First-principles data

[MS1] Ba2SnTiO6 (Fm-3m, No. 225), gallium dopant on a titanium site (Ga(Ti)), 1-in-4 replacement (remark: doubtful: it includes the strain energy of another functional's geometry): energy of substitution = 6.45 eV